DFT results

Formula & Space group & Case & Method & Remark & Result \\
\hline
Ga2TeSe4 & I4/m & interstitial H & r²SCAN+rVV10 with HSE06 band edges & - & emission FWHM at 300 K for hole capture in charge state 0 0.42 eV \\
hexagonal trisodium arsenide & P6_3/mmc & O substituting for As (O_As), under the most favorable growth conditions for the defect & r²SCAN with HSE06 band edges & - & formation energy ΔEf with the Fermi level at the center of the bandgap 0.60 eV \\
molybdenite (moly disulfide) & P6_3/mmc & vacancy–Se defect pair (V_Mo–Se_S) & HSE06 hybrid DFT & Se_S–v_Mo(-3) may not be converged & total spin moment for q = -3 1 μ_B \\
orthorhombic La3Mn4Sn4 & Immm & (001) slab, terminated by a half-occupied layer of LaSn2 over La & r2SCAN meta-GGA & - & specific surface energy 1.15 J/m² \\
orthorhombic MoFe2P12 & Pbcn & H interstitial (H_i) & HSE06 hybrid DFT & - & (0/+1) defect level above the top of the valence band 0.62 eV; donor ionization energy (0/+1) 0.01 eV \\
tetragonal GdNiSb2 & P4/nmm & (100) slab, terminated by GdNiSb2 over GdNiSb2 & r2SCAN meta-GGA & - & mean tensile surface stress (τ11 + τ22)/2 1.2 N/m \\
orthorhombic KBi2CuS4 & Cmc2_1 & F substituting for S (F_S), on the 4a site, fractional coordinates 0, 0.43, 0.01 & r²SCAN with HSE06 band edges & - & E_ZPL (hole capture, initial charge -3) 1.17 eV; Franck–Condon relaxation energy on hole trapping by the -3 charge state 0.47 eV; average phonon energy ⟨ħω⟩ for hole trapping at a defect of charge -3 18 meV; Huang–Rhys factor S (lower bound, hole capture, q = -3) 26.2; classical barrier height Eb for nonradiative h⁺ capture at q = -3 0.25 eV; PL peak position for radiative hole capture by the -3 charge state 0.69 eV \\
Ca2BiVO6 & Cmc21 & O vacancy, site 8b at 0.15 0.5 0.75 & DD-RSH-CAM & further charges may be stable & (0/+2) defect level above the top of the valence band 2.93 eV; (0/+2) defect level below the bottom of the conduction band 2.54 eV \\
monoclinic MgRuO4 & P2/c & (001) slab, terminated by a half-occupied layer of O over a half-occupied layer of O, O, MgRu, O, O, O and O & r2SCAN meta-GGA & - & work function 6.07 eV \\
monoclinic AgVP2S6 & P2/c & - & r²SCAN+rVV10 & - & net magnetic moment μ 0.00 μB per atom \\
monoclinic BaZn2(AsO4)2 & P2_1/c & As monovacancy (V_As), 4e site at (0.06, 0.09, 0.74), most favorable growth conditions for the defect & r²SCAN with HSE06 band edges & - & formation energy ΔEf with the Fermi level at the center of the bandgap 6.29 eV \\
orthorhombic disilver sulfate & - & (111) slab, terminated by Ag over O, from the bulk band edges & HSE06 hybrid DFT & - & ionization energy 6.56 eV \\